Computed values

With DFT-r2SCAN, we obtain for K3Eu(PO4)2 (P21/m, #11) a constant-volume specific heat capacity at 298 K of 0.555 J g⁻¹ K⁻¹.

With r²SCAN + SOC, we obtain for holes in 2H-SiC (P63mc) a peak relaxation-time-normalized power factor at 300 K with S at least 100 μV K⁻¹ in absolute value of 11 ×10¹⁰ W/(m K² s).

With DFT-r2SCAN, we obtain for chromium tetraboride (Immm, #71) (remark: has imaginary modes) a softest phonon mode frequency (negative if unstable) of -158 cm^-1 and a maximum phonon frequency of 967 cm^-1.

With r²SCAN+rVV10, we obtain for C9H18S2Te (P21, #4) an energy of the nonpolar reference structure relative to the polar phase of 421 meV per atom.